Computed values

With r²SCAN+rVV10, we obtain for CO2 adsorbed on bare Ru(0001) (coverage 0.99 per nm², intact) a shortest bond length between an C atom of the adsorbate and an Ru atom of the surface of 2.08 Å, a shortest bond length between an O atom of the adsorbate and an Ru atom of the surface of 2.12 Å and a maximum change in C–O bond length upon adsorption of 0.128 Å.
With HSE06 on r²SCAN geometries, we obtain for a Ga atom (bonded to 4 O; 3.63 Å from the defect) at interstitial H (charge -1; as H on metal; nearest metals In at 1.8 Å, In at 2.8 Å, Ga at 3.0 Å, Zn at 3.2 Å and In at 3.3 Å) in a-InGaZnO₄ at a low density of 5.24 g/cm³ (remark: such values missed their lab check; a learned potential made the glass; usually not the lowest form at this charge; includes a lasting rearrangement of the glass) a ⁷¹Ga quadrupolar coupling constant C_Q of -14.4 MHz.
Calculations on Cl adatom on a bare TaC(100) slab (coverage of 0.78 nm⁻²) with r²SCAN+rVV10 yield a shortest bond length between an Cl atom of the adsorbate and an Ta atom of the surface of 2.40 Å.
With PBEsol, we obtain for rocksalt-structured GaN with 12.5% of its cation sites taken by Mg and 12.5% by Ti (stress-free, Ga₃₆Mg₆Ti₆N₄₈ SQS supercell, one configuration) (remark: the same calculation in r2SCAN+rVV10 missed its lab check) an energy relative to the wurtzite-type (B4) structure of 502.5 meV per formula unit.
With r²SCAN, we obtain for a hydrogen–titanium defect pair (Hᵢ–Ti(Si)) in beta-trisilicon tetranitride (charge -2, Cs symmetry, local vibrational mode: the highest of 7) a kinetic energy distribution (KED) fraction for the H atom in the defect of 0.96, a mode kinetic energy fraction on N at 2.12 Å from the defect's H of 0.02 and an angle between the c axis and the displacement of the defect H atom of 89 degrees.
With ωB97X-D3(BJ), we obtain for the transition state of the gas-phase reaction Ru(C2H5)Cp(CO)2 + B(OH)(OSiH3)2 → Ru(OB(OSiH3)2)Cp(CO)2 + C2H6 (singlet path, step 2 of 2; second reactant: a molecular model of boron's hydroxyl; surface modeled: silica) a H–C distance (bond formed in the reaction) of 1.12 Å and a MBO(H–C) for the bond formed during the reaction of 0.80.
With r²SCAN, we obtain for interstitial Co in ZrO2 (Pca21) (remark: a lower state may be missing) a number of unpaired electrons (q = +4) of 1, a number of unpaired electrons (q = +3) of 0.0, a number of unpaired electrons (q = +1) of 2, a number of unpaired electrons (q = 0) of 1, a number of unpaired electrons (q = -1) of 0.0 and a Co local moment for q = +4 (PAW sphere) of 0.66 Bohr magnetons.
Calculations on a Zn atom (bonded to 5 O at 1.90 to 2.40 Å) in amorphous oxide of Ga and Zn in the atomic ratio 1:2 (no defects, quench #1) with r²SCAN (remark: such values missed their lab check; a learned potential made the glass) yield a C_Q (e²qQ/h) of ⁶⁷Zn of -22.3 MHz and a quadrupolar asymmetry parameter η_Q of 0.72.
With PBE0-D3(BJ), we obtain for the gas-phase reaction Zn(NHMe)2 → Zn(NHMe) + NHMe a Zn-N bond distance to the departing ligand in the reactant complex of 1.788 Å, a summed Wiberg-Mayer bond order to the departing ligand of 0.56, a relaxed force constant of the bond that breaks of 320 N/m, a Bader charge of the leaving ligand in the reactant of -0.53 e and a non-ZPE-corrected dissociation energy to fragments in their unrelaxed geometries of 324 kJ mol⁻¹.
With r²SCAN+rVV10//rev-vdW-DF2, we obtain for the reaction hfac* + H2O* → Hhfac* + OH* on Cu(111) (Hhfac: hexafluoroacetylacetone (enol), hfac: hexafluoroacetylacetonate) (remark: not checked against measurements) a ΔE of reaction with adsorbates at infinite separation of 0.26 eV.
With LAK, we obtain for YCu (Pm-3m) (r2SCAN structure) a Sharvin conductance per unit area through the (001) plane of 0.606 ×10¹⁵ S/m², a Sharvin conductance per unit area through the (110) plane of 0.673 ×10¹⁵ S/m² and a Sharvin conductance per unit area through the (111) plane of 0.700 ×10¹⁵ S/m².
Calculations on the gas-phase dissociative ionization e⁻ + GeEt2Cl2 → GeEt2Cl + Cl⁺ + 2 e⁻ with B2GP-PLYP-D3(BJ)//ωB97X-D3(BJ) (remark: not checked against measurements) yield a thermodynamic energy threshold E_thr at 0 K of 17.18 eV.
Calculations on Al(iPr-amd)Cl₂* on the mixed Al/Co termination of CoAl(110) (iPr-amd: N,N'-diisopropylacetamidinate) with rev-vdW-DF2 (remark: this method missed its lab check on binding energies; the program warned about an electronic state) yield a free energy of adsorption with harmonic vibrational contributions at 200 °C and 10 Pa of -0.02 eV, a free energy of adsorption with harmonic vibrational contributions at 300 °C and 10 Pa of 0.32 eV and a free energy of adsorption with harmonic vibrational contributions at 400 °C and 10 Pa of 0.65 eV.
With HSE06, we obtain for Y-Ta co-doped m-Hf₀.₅Zr₀.₅O₂ (P21/c), 3.12 cat% Y and 3.12 cat% Ta (stress-free, Hf₁₅Zr₁₅YTaO₆₄ SQS supercell, one configuration) (remark: not checked against measurements) a theoretical band gap E_g (counting any defect levels) of 5.22 eV.
Calculations on a carbon dangling bond (three silicon neighbors) with added fluorine near the interface between SiO₂ and the polar faces of 4H-SiC (model 3) (0.9 Å from the SiO₂/4H-SiC(0001̄) C-face interface (interface 2), on the 4H-SiC side) with HSE06 (remark: one site in one model; the site was built around H, so may be tight; a lower structure may be missing; a nearby site is lower; a lower state of another sort isn't counted; includes a wider rearrangement of the stack; not checked against measurements) yield an energy gain on capture of a neutral F atom from vacuum (Fermi level at the 4H-SiC conduction-band minimum, positive if exothermic) of 2.69 eV.
With RPBE on r²SCAN+rVV10 geometries, we obtain for single titanium adatom on suspended monolayer GaSe without defects (remark: the same calculation in r2SCAN+rVV10 missed its lab check; a lower state that displaces an atom of the sheet isn't counted) an E_ads at the most favorable site, referenced to the isolated atom, positive for binding of 2.41 eV.